DFT (PBEsol) predicts that a cadmium atom occupying a copper lattice site (site 2 of 4) in Ni$_2$Cu$_4$Al [R3m, #160] (6.25% Cd) has a density of states within about 0.4 eV of the Fermi energy of 0.728 states/eV per atom, a degree of spin polarisation around E$_F$ of -6.48 %, a net μ$_{spin}$ per cell of 0.532 μ_B and a maximum local spin moment of 0.144 μ_B. HSE06 hybrid DFT predicts that a neutral copper antisite on the aluminum site (next to 6 Al, 3 Co and 3 Cu) in CoCuAl$_4$ [P3m1, #156] (24-atom cell) has a density of states within about 0.4 eV of the Fermi energy of 0.285 states/eV per atom, a degree of spin polarisation around E$_F$ of -6.00 % and a maximum local spin moment of 1.776 μ_B. DFT (PBEsol) predicts that the neutral arsenic vacancy (site 2 of 4) in Ga$_6$NAs$_4$Sb [Cm, #8] (36-atom cell) has a density of states within about 0.4 eV of the Fermi energy of 0.139 states/eV per atom. r2SCAN meta-GGA predicts that HfTi$_2$N [Cmmm, #65] has a density of states within about 0.4 eV of the Fermi energy of 0.497 states/eV per atom. HSE06 hybrid DFT gives La2Au3Cu [Pmm2] a density of states within about 0.4 eV of the Fermi energy of 0.575 states/eV per atom. r2SCAN meta-GGA predicts that a neutral interstitial carbon atom in TiTaPt$_2$Al$_4$ [Pmm2, #25] (32-atom cell) has a density of states within about 0.4 eV of the Fermi energy of 0.525 states/eV per atom. DFT (PBEsol) predicts that a neutral hafnium antisite on the copper site in Hf$_2$Pd$_2$Cu$_2$InGa [P-4m2, #115] (32-atom cell) has a density of states within about 0.4 eV of the Fermi energy of 0.399 states/eV per atom. HISS gives MgRhCo$_2$C [P4/mmm, #123] (remark: doubtful: the run may have ended in a false, metastable or unconverged electronic or spin state) a density of states within about 0.4 eV of the Fermi energy of 0.232 states/eV per atom, a degree of spin polarisation around E$_F$ of 2.35 % and a maximum local spin moment of 1.833 μ_B. DFT (PBEsol) predicts that a neutral Rh-on-Ti antisite in Ti3Rh2In3 [P-62m] (24-atom cell) has a density of states within about 0.4 eV of the Fermi energy of 0.718 states/eV per atom. HSE06 hybrid DFT gives a gallium atom occupying an arsenic lattice site (4-fold site) in BaCo$_6$As$_4$ [I4/mmm, #139] (1 in 16) a density of states within about 0.4 eV of the Fermi energy of 0.367 states/eV per atom. HSE12 predicts that lautite (CuAsS) has a density of states within about 0.4 eV of the Fermi energy of 0.005 states/eV per atom. DFT (PBEsol) predicts that RuCo3Ni3 [I4mm] has a density of states within about 0.4 eV of the Fermi energy of 1.269 states/eV per atom, a degree of spin polarisation around E$_F$ of -40.46 % and a maximum local spin moment of 1.738 μ_B. r2SCAN meta-GGA predicts that CaNi$_5$Al$_7$ [Imm2, #44] has a density of states within about 0.4 eV of the Fermi energy of 0.451 states/eV per atom. WC predicts that a neutral arsenic interstitial in Ca$_8$As$_5$P [I-4, #82] (28-atom cell) has a density of states within about 0.4 eV of the Fermi energy of 0.273 states/eV per atom. HSE06 hybrid DFT predicts that the neutral gold vacancy (site 3 of 5) in Ca$_4$Au$_5$Si$_3$ [Cm, #8] (36-atom cell) (remark: doubtful: the average over energy may be far from the value at the Fermi level itself, and can even change the other way) has a density of states within about 0.4 eV of the Fermi energy of 0.251 states/eV per atom. vdW-DF-cx gives RuNi$_3$Si$_8$ [Fmmm, #69] a density of states within about 0.4 eV of the Fermi energy of 0.228 states/eV per atom.